When ordered Ba0.5Sr1.5MgAs2 (#8) is calculated with HSE06 (remark: doubtful: it includes the strain energy of another functional's geometry), the energy of mixing from Ba2MgAs2 and Sr2MgAs2 in the Cmc21 structure is 15.89 meV/atom.